Calculated properties

- tetragonal LaPtSiN (space group No. 129): r2SCAN absorptive part of the interband relative permittivity at 0.5 eV 24, absorptive part of the interband relative permittivity at 0.75 eV 14, absorptive part of the interband relative permittivity at 1 eV 13, absorptive part of the interband relative permittivity at 1.25 eV 7.9, absorptive part of the interband relative permittivity at 1.5 eV 6.3, absorptive part of the interband relative permittivity at 2 eV 7.7
- BaSrCu2 (space group P-6m2): r²SCAN+rVV10 absorptive part of the interband relative permittivity at 0.5 eV 64, absorptive part of the interband relative permittivity at 0.75 eV 36, absorptive part of the interband relative permittivity at 1 eV 22, absorptive part of the interband relative permittivity at 1.25 eV 20, absorptive part of the interband relative permittivity at 1.5 eV 20, absorptive part of the interband relative permittivity at 2 eV 6.6
- tetragonal Ca2TiIr4Ge3 (space group No. 115): r2SCAN absorptive part of the interband relative permittivity at 3 eV 15, absorptive part of the interband relative permittivity at 5 eV 8.1
- orthorhombic ScRuIn2 (space group No. 63): r2SCAN absorptive part of the interband relative permittivity at 0.5 eV 26, absorptive part of the interband relative permittivity at 0.75 eV 29, absorptive part of the interband relative permittivity at 1 eV 22, absorptive part of the interband relative permittivity at 1.25 eV 20, absorptive part of the interband relative permittivity at 1.5 eV 25, absorptive part of the interband relative permittivity at 2 eV 22
- orthorhombic CaAgZn2 (space group No. 63): r2SCAN absorptive part of the interband relative permittivity at 0.5 eV 93, absorptive part of the interband relative permittivity at 0.75 eV 51, absorptive part of the interband relative permittivity at 1 eV 36, absorptive part of the interband relative permittivity at 1.25 eV 26, absorptive part of the interband relative permittivity at 1.5 eV 18, absorptive part of the interband relative permittivity at 2 eV 15
- monoclinic Zr2IrGe (space group No. 11): r2SCAN absorptive part of the interband relative permittivity at 3 eV 13, absorptive part of the interband relative permittivity at 5 eV 12
- monoclinic Sr3Ge4Si2 (space group No. 12): r2SCAN absorptive part of the interband relative permittivity at 3 eV 11, absorptive part of the interband relative permittivity at 5 eV 7.5
- rhombohedral YPd4ZnAl2 (space group No. 166): r2SCAN absorptive part of the interband relative permittivity at 3 eV 5.7, absorptive part of the interband relative permittivity at 5 eV 6.5
- tetragonal SrPt2O4 (space group No. 88): r2SCAN absorptive part of the interband relative permittivity at 3 eV 1.4, absorptive part of the interband relative permittivity at 5 eV 4.6
- Zr4InGaC2 (space group P-6m2): r2SCAN absorptive part of the interband relative permittivity at 3 eV 12, absorptive part of the interband relative permittivity at 5 eV 11
- tetragonal Zr2CuSb3 (space group No. 115): r2SCAN absorptive part of the interband relative permittivity at 0.5 eV 26, absorptive part of the interband relative permittivity at 0.75 eV 29, absorptive part of the interband relative permittivity at 1 eV 28, absorptive part of the interband relative permittivity at 1.25 eV 22, absorptive part of the interband relative permittivity at 1.5 eV 22, absorptive part of the interband relative permittivity at 2 eV 14
- tetragonal Hf6TiIn (space group No. 123): r2SCAN absorptive part of the interband relative permittivity at 0.5 eV 90, absorptive part of the interband relative permittivity at 0.75 eV 51, absorptive part of the interband relative permittivity at 1 eV 48, absorptive part of the interband relative permittivity at 1.25 eV 40, absorptive part of the interband relative permittivity at 1.5 eV 32, absorptive part of the interband relative permittivity at 2 eV 21
- tetragonal BaMg2AuGe (space group No. 107): r2SCAN absorptive part of the interband relative permittivity at 3 eV 11, absorptive part of the interband relative permittivity at 5 eV 5.8
- SrNi4Ge2 (space group I4/mcm): r2SCAN absorptive part of the interband relative permittivity at 3 eV 8.4, absorptive part of the interband relative permittivity at 5 eV 8.5
- cubic TaNbMo2 (space group No. 216): r2SCAN absorptive part of the interband relative permittivity at 3 eV 22, absorptive part of the interband relative permittivity at 5 eV 21
- tetragonal CaNi4Ga8 (space group No. 139): r2SCAN absorptive part of the interband relative permittivity at 0.5 eV 64, absorptive part of the interband relative permittivity at 0.75 eV 54, absorptive part of the interband relative permittivity at 1 eV 46, absorptive part of the interband relative permittivity at 1.25 eV 32, absorptive part of the interband relative permittivity at 1.5 eV 23, absorptive part of the interband relative permittivity at 2 eV 16